DFT results

[PBEsol + Landauer transport] O interstitial at the 53° asymmetric GB (12 -10 -2 3)/(-4 -6 10 13) in hcp Ru, 161 sites prescreened with a machine-learned potential, this one at rank 83 from the most stable, 0.77 solute atoms per square nanometre (remark: the same calculation in r2SCAN missed its lab check on pure metals' clean boundaries): additional specific resistance due to the solute = 0.034 fΩ m², resistance-area product = 0.822 fΩ m², average reflection probability of electrons arriving from the (12 -10 -2 3) grain = 52.9 %, average reflection probability of electrons arriving from the (-4 -6 10 13) grain = 60.0 %, specific Landauer conductance (per unit area) = 0.6871 ×10¹⁵ S/m²
[r2SCAN] N dangling bond (backed by three Ga) with added H near the interface of Al2O3 on GaN(0001), depth 1.3 Å in the GaN, N-polar (000-1) face against Al2O3, interface 2 (remark: one site in one model; a lower structure may be missing; not checked against measurements): dissociation energy for release of a free H atom, defect charge q = 0 in both initial and final states = 4.79 eV, H binding energy Eb (free-atom reference, EF at the GaN VBM, positive = bound) = 4.79 eV, energy cost of removing the bound H as a free atom with EF at mid-gap of GaN = 4.57 eV, energy released on binding a free H atom with the Fermi level at the bottom of the GaN conduction band = 3.39 eV
[ωB97M-V//r²SCAN+rVV10] Ti(NMe2)4 adsorbed on bare anatase TiO2(101), coverage 0.52 per nm², intact (remark: not checked against measurements; partly dissociated, with a bond stretched by over 18%; at best metastable, as a reacted form is lower in r2SCAN+rVV10): electronic adsorption energy ΔE_ads, exothermic negative = -2.10 eV
[optB88-vdW//r²SCAN+rVV10] H-capped silicon (100)-(2×1) surface, one H on each atom of the dimers, reaction [C4H9O3P]H* + Ru(EtCp)2 → [C4H9O3P]Ru(EtCp)* + EtCpH (Ru(EtCp)2 = bis(ethylcyclopentadienyl)ruthenium) at a full inhibitor layer of butylphosphonic acid (bound by BuPO3H2 + H* → PC4H10O3* + H2; 5.1 per nm²), less one molecule per cell,, 1.18 nm² surface unit cell (remark: not checked against measurements): energy of the adsorbed products relative to the separated reactants = 1.36 eV, ΔE, separated reactants → separated products = 2.59 eV
[rev-vdW-DF2] MoCl2 adsorbed on Mo(111) (remark: this method missed its lab check; some starts fell apart, so it may be short-lived): energy of formation from Mo(s), HCl(g) and H2(g) = -4.17 eV
[r2SCAN] one F atom replacing one O atom in a-InGaZnO4 at a reduced density of 5.24 g/cm³, charge +1, as a fluoride ion, with F bonded to Zn at 2.10 Å, Zn at 2.13 Å, In at 2.23 Å (remark: a learned potential made the glass): highest defect-mode frequency in the harmonic, fixed-host approximation = 329 cm⁻¹, AIM charge q(F) of that atom = -0.80 e
[HSE06 on r²SCAN geometries] a-InGaZnO (In:Ga:Zn = 10:1:1), O atom (bonded to 3 In; to 4 In without the defect; 1.78 Å from the defect) at an O vacancy (charge +2; the missing O was bonded to 3 In; nearest metals In at 1.9 Å, In at 2.2 Å, In at 2.6 Å, In at 3.5 Å and In at 3.7 Å) (remark: such values missed their lab check; a learned potential made the glass; the structure isn't a minimum in HSE06; includes a lasting rearrangement of the glass): oxygen-17 quadrupolar coupling C_Q = 4.73 MHz
[HSE06] α-Ga2O3, N interstitial defect (remark: a lower state may be missing; the host's gap may be too narrow; this method missed its lab check): (+3/0) defect level above the top of the valence band = 2.39 eV, (+3/0) defect level below the bottom of the conduction band = 2.25 eV, acceptor ionization energy (0/-1) = 3.23 eV, (0/-1) defect level below the bottom of the conduction band = 1.41 eV
[PBEsol] SiO2(101) (α-cristobalite, 4.9 single silanols/nm²), band of the Si-O stretch of O bonded to Hf and Si (mixed with the Hf-O stretch of O bonded to Hf and Si; one mode per cell) at the reacting site after the step Hf-O-H* + ZrCl4 → Hf-O-ZrCl3* + HCl (earlier: HfCl4 binds at O-H and loses Cl as HCl, then H2O replaces the grafted group's Cl with OH, releasing HCl (three times)), 1.6 nm² supercell (remark: not checked against measurements; the product may have lower forms; rough, from few k-points): IR intensity per cell summed over both in-plane directions = 230 km/mol
[optB88-vdW//rev-vdW-DF2] an adlayer of HCOO on Pt(111), 1.29 nm² cell (remark: at best metastable in rev-vdW-DF2; a forced packing, past saturation): mean formation energy per adsorbate at 10.9 per nm², referenced to H2O(g), CH4(g) and H2(g) = 2.52 eV
[r²SCAN+rVV10//rev-vdW-DF2] *CCHCHCCHCHC + *O → *CCHCHCCHCC + *OH on Rh(211) (remark: not checked against measurements; the slab's lower magnetic state isn't used): ΔrE for separately adsorbed species = 0.39 eV
[r2SCAN] V (space group Im-3m), slip by 1/2[1-11] on (110), under 3% tensile strain along the plane's normal, counting the work against that constant stress: slip vector magnitude = 2.583 Å
[ωB97X-D3(BJ)] gaseous Nb(O)H2⁺, triplet, rearranged, cation of: dihydridooxoniobium (remark: a ground state's spin is unsure): distance between the niobium and oxygen atoms = 1.640 Å, shortest Nb–H distance = 2.135 Å
[RPBE + Boltzmann transport with electron-phonon scattering] La2CCl (space group R-3m, #166) (remark: the same calculation in r2SCAN missed its lab check on Hall coefficients for a constant mean free path; so anisotropic that a polycrystal's value can lie far from the mean): ordinary RH at 295 K (H ∥ a, low-field limit, negative if electron-like) = -4.90 ×10⁻¹⁰ m³/C, weak-field ordinary Hall constant at 295 K for a c-axis field (positive if hole-like) = -4.22 ×10⁻¹⁰ m³/C, low-field ordinary Hall constant at 295 K, averaged over field directions (positive if hole-like) = -4.67 ×10⁻¹⁰ m³/C, phonon-limited Hall mobility at 295 K from direction-averaged transport coefficients = 8.7 cm2/V·s
[r²SCAN+rVV10] 8-formula-unit BaTiO3 perovskite supercell with 3 Sn substituted for Ti, a single stress-free quasirandom cell with Cm symmetry, pseudocubic lattice constants a ≤ b ≤ c (remark: not checked against measurements): a = 4.031 Å, lattice parameter b = 4.062 Å, lattice parameter c = 4.062 Å, formula-unit volume = 66.50 Å3, average bond angle at the anions bridging octahedra = 175.0 °, maximum angular distortion of the unit cell from 90° = 0.2 °
[PBE0-D3(BJ)//ωB97X-D3(BJ)] gas-phase dissociative ionization e⁻ + InMe2(CH2Ph) → InMe2⁺ + CH2Ph + 2 e⁻ (remark: not checked against measurements): thermochemical onset at 0 K = 7.94 eV